First-principles data

BaTiO (P-1) was studied in DFT (r2SCAN), where its density equals 4.23 g/cm³, its energy above competing phases equals 97 meV/atom, its cohesive energy equals 5.04 eV/atom and its states at Fermi level equals 0.37 per eV per atom.